Q: What does DFT (PBEsol) give for Pb₅Se₅S (No. 12)?
A: The formation energy is -0.38 eV per atom.

Task: estimate the r²SCAN+SOC result for CdZn2S2Se (P63mc) (remark: doubtful: it includes the strain energy of another functional's geometry).
Answer: formation energy -0.87 eV per atom

Task: estimate the DFT-LDA result for TiBaAs₂O₈ (No. 147).
Answer: formation energy -2.31 eV per atom

Q: What does r2SCAN meta-GGA give for ZrHfSbAs (No. 164)?
A: The formation energy is -1.04 eV per atom.

Q: What does r2SCAN meta-GGA give for GaCuBe₂S₄ (No. 121)?
A: The formation energy is -0.96 eV per atom.

Task: estimate the MACE-MPA-0 (machine-learned potential) result for Bi₂AuSr (No. 129).
Answer: formation energy -0.52 eV per atom

Task: estimate the DFT (PBEsol) result for PtHf₆Se₂ (No. 189).
Answer: formation energy -0.74 eV per atom

Q: What does r2SCAN meta-GGA give for Ge3S2I2 (C2/m) (remark: doubtful: it includes the strain energy of another functional's geometry)?
A: The formation energy is -0.28 eV per atom.